Simulation summary

Compound & Space group & Case & Theory & Remark & Result & experimental value \\
\hline
Ca₅Cd₄Sn intermetallic & P4/mmm & on the lattice of Ca5In4Sn & DFT (LDA) & - & DOS near EF (about ±0.2 eV) 0.669 states/eV per atom & - \\
Ba3ZnP2O & P4/mmm & - & DFT-HSE06 & - & theoretical band gap 1.21 eV & - \\
TeAsCl & P3m1 & - & HSE06+D3 & - & length of lattice vector a 3.875 angstrom; length of lattice vector c 6.183 angstrom; density 4.915 g/cm^3; average distance from each atom to its closest neighbor 2.745 angstrom & - \\
Cr6Fe8Ni8As7 & I-42m & - & DFT-PBE & - & length of lattice vector a 7.989 angstrom; length of lattice vector c 11.47 angstrom & - \\
Ca2Pd3AgIn4 & P-4m2 & - & DFT-r2SCAN & - & density 7.108 g/cm^3; average distance from each atom to its closest neighbor 2.807 angstrom; length of lattice vector a 4.336 angstrom; length of lattice vector c 12.01 angstrom; average distance from the In site to the atoms in its nearest-neighbour shell 2.733 angstrom & - \\
BaSr2Ti3O9 & P-3m1 & +2.4% uniaxial strain along [11-20], other dimensions held & DFT-PBEsol & doubtful: the result may have an error that comes from the set-up or the analysis & mh* (harmonic average over directions) 1.189 m_0 & - \\
Y5HfN6 & C2/m & at 5 GPa & DFT-r2SCAN & - & longest N–X distance (X = first-shell neighbor) 2.499 angstrom; volumetric change -2.521 % & - \\
Ag3AsO4 & P-43n & - & DFT-r2SCAN & - & length of lattice vector a 6.144 angstrom; density 6.622 g/cm^3; average distance from each atom to its closest neighbor 1.959 angstrom; shortest O–neighbor distance in the first coordination shell 1.711 angstrom; longest O–X distance (X = first-shell neighbor) 1.711 angstrom & a = 6.132 Å (H2_1, 90 K, diffraction), density = 6.657 g/cm³ \\
Co₃Zn₂Pb intermetallic & P3̄m1 & - & optPBE-vdW & - & DOS near EF (about ±0.2 eV) 0.556 states/eV per atom & - \\
CaCdCu4O6 & Pmm2 & +1% biaxial strain in the (001) plane & vdW-DF-cx & - & DOS near EF (about ±0.4 eV) 0.298 states/eV per atom & - \\
Po₃Sb₂ & R3̄m & - & N12 & - & theoretical band gap 0.00 eV & - \\
Ga₃AlP₂As₂ & Fmm2 & +1.5% biaxial strain in the (100) plane, other dimensions held & PBEsol+D3 & - & strain energy Es 5.759 meV atom⁻¹; avg. in-plane stress (+ = tension) 2.789 GPa & - \\
Ti2GaC & R3m & - & DFT-HSE06 & - & Debye temperature ΘD from the average sound velocity 652.0 K & - \\
Ti₈CoPd₃ intermetallic & P4/mmm & +2% biaxial strain in the (110) plane & DFT-PBEsol & - & length of lattice vector a 3.037 angstrom; length of lattice vector c 20.08 angstrom; density 6.830 g/cm^3; average distance from each atom to its closest neighbor 2.662 angstrom; shortest Co–neighbor distance in the first coordination shell 2.561 angstrom; longest Co–X distance (X = first-shell neighbor) 2.631 angstrom & - \\
Ni₃Ag₂In intermetallic & C2 & - & DFT-HSE06 & - & theoretical band gap 0.00 eV & - \\
Cu₄FeSi₂S₇ & C2 & - & DFT-HSE06 & not the ground state & total magnetic moment per atom 0.29 μ_B/atom & - \\
C₆H₂B₂Cl₂Se₄ & P1̄ & at 2 GPa & HSE06+D3 & doubtful & mh* (harmonic average over directions) 2.089 m_0 & - \\
GeSiO4 & P-421m & -0.8% biaxial strain in the (001) plane & AM05 & - & mh* (harmonic average over directions) 1.241 m_0 & - \\
GdNi₃In₆ intermetallic & Pmmn & - & PBE+U & - & length of lattice vector a 4.317 angstrom; lattice parameter b 7.689 angstrom; length of lattice vector c 12.08 angstrom & - \\
Zr2GeP3 & P-4m2 & - & PET-MAD-S 1.6 (machine-learned potential) & without LO-TO splitting & highest-frequency Γ mode without LO–TO splitting 311 cm-1 & - \\
C6H4S4 & P21/c & at 3 GPa & rVV10 & doubtful & effective mass of electrons 1.20 m_0 & - \\
ordered In₀.₇₅Ga₀.₂₅P & I4̄2m & - & DFT-PBEsol & - & atomic volume 24.0 Å^3/atom & - \\
Ti₃Cu₇ intermetallic & C2/m & - & MACE-MPA-0 (machine-learned potential) & without LO-TO splitting & highest-frequency Γ mode without LO–TO splitting 256 cm-1 & - \\
ilmenite-type CuVO₃ & R3̄ & +4.5% uniaxial strain along [0001] & DFT-PBEsol & - & strain energy Es 8.708 meV atom⁻¹; tension-positive uniaxial stress 6.802 GPa & - \\